When Mg2CaNP (P4/mmm) is calculated with mTASK, the onset of strong absorption (10 per μm) is 2.843 eV, the reflectance at 589 nm is 21.88 %, the refractive index at 589 nm is 2.748, the extinction coefficient at 589 nm is 0.153, the refractive index at 193 nm is 2.122 and the extinction coefficient at 193 nm is 1.879.
When Ta2NbIr (Fm-3m) is calculated with rev-vdW-DF2, the volume is 17 Å³/atom.
We ran HSE06 on Mg2S3O (P21) and found that its calculated band gap is 2.8 eV.
When Sn3TiS4Se4 (P3m1) is calculated with rVV10 (remark: without LO-TO splitting), the highest zone-center phonon frequency is 319 cm-1.